DFT results

Calculations on a C atom (in C3H6O2; bonded to 3 H and C) of reacted EtCOOH (turned into C4H9O2 (with CH3 from the slab, on Si)) on α-cristobalite SiO2(101) surface with 2.4 OSi(CH3)3 and 2.4 OH groups per nm² (coverage 0.61 per nm²) with r²SCAN ΔSCF on r²SCAN+rVV10 geometries (remark: not checked against measurements; one of several forms of this termination; other products may be lower) yield a core-level C 1s binding-energy shift (relative to C bonded to 3 H and C in gaseous EtCOOH) of -1.78 eV, an initial-state part of the C 1s shift (relative to C bonded to 3 H and C in gaseous EtCOOH) of -0.70 eV and a final-state (screening) part of the C 1s shift (relative to C bonded to 3 H and C in gaseous EtCOOH) of -1.08 eV.